First-principles data

Formula, Symmetry, Method, Remark, Magnetic moment per atom [μB per atom]
LiTa5Ru6, Immm, r²SCAN, -, 0.0
In3SbS2, Cmc2_1, r2SCAN+rVV10, -, 0.0
CaLaMgTaO6, Pc, HSE06, -, 0.0
BaBi4O9, P2/c, r²SCAN, -, 0.0
ZrTi3, P6_3/mmc, GGA-PBEsol, -, 0.0
Zn2GeSe4, I-42m, r²SCAN, -, 0.0
Sr3NiZn2, Pnma, r²SCAN, -, 0.0
WNi6Al, P4/mmm, r²SCAN, -, 0.0
Li2Cd2W2O9, P-3c1, HSEsol, -, 0.0
K2Zn3O4, C2/c, r²SCAN, -, 0.0
Mn5Ga2Si, C2/m, r²SCAN, -, 0.9
Sr2Sn(OH)8, P2_1/c, HSE06, -, 0.0
Mg2GaPN4, Pmn2_1, r2SCANh, -, 0.0
indium(II) sulfide, Pnnm, HSE06, -, 0.0
HfSi2O6, Ibam, r²SCAN, -, 0.0
Pr2Ir3Al9, Cmcm, r²SCAN, 4f moments left out, 0.0
Hf2TiN, P6_3/mmc, r2SCAN+rVV10, the magnetic order is undecided, 0.0
WRu3Si2, P21/m, r²SCAN, -, 0.0
BaY2ZnO5, Pnma, r²SCAN, -, 0.0
BiSc4Se3, Pmmm, GGA-PBEsol, -, 0.0
TaW, Cmmm, revTPSS, -, 0.0
Hf2AlSi2, P4/mbm, r2SCAN+rVV10, -, 0.0
Sr2(O2)F2, C2/m, r2SCAN+rVV10, -, 0.0
Sr16Cu7CrO28, P1, r2SCAN+U, the magnetic order is undecided, 0.1
Ag2SnTeS2, Imm2, r2SCAN+rVV10, -, 0.0
Sr2(CN2)F2, Cmce, r2SCAN+rVV10, -, 0.0
HfSn11O24, Pmmm, r²SCAN, -, 0.0
Ta2Ge, I4/mcm, r²SCAN, -, 0.0
Ba3La8PtF32, P1, PBE0, -, 0.0
Ag3GeP7, P2_1/m, r²SCAN, -, 0.0
CaRhBi2, Cmcm, r2SCAN+rVV10, -, 0.0
double perovskite Ba2MgWO6, Fm-3m, GGA-PBEsol, -, 0.0